Computed values

We ran ωB97X-D3(BJ) on the protolytic elimination of HF from PtF₆ + HBr to form PtBrF₅ in the gas phase and found that its new Pt–Br bond length in the first product is 2.44 Å, its BO_Mayer(Pt–Br) of the new bond in product 1 is 0.63, its Hirshfeld charge q(Pt) in the first product is 0.84 e, its H–F internuclear separation for the new bond in the second-listed product is 0.93 Å and its MBO(H–F) for the new bond in the second product is 0.97.
When the gas-phase MeCp protonolysis MeCpPtMe3 + HBr → Pt(CH₃)₃Br + MeCpH (MeCpH: 1-methylcyclopentadiene) is calculated with ωB97X-D3(BJ), the new Pt–Br bond length in the first product is 2.46 Å, the BO_Mayer(Pt–Br) of the new bond in product 1 is 0.74, the Hirshfeld charge q(Pt) in the first product is 0.49 e, the H–C internuclear separation for the new bond in the second-listed product is 1.11 Å and the MBO(H–C) for the new bond in the second product is 0.92.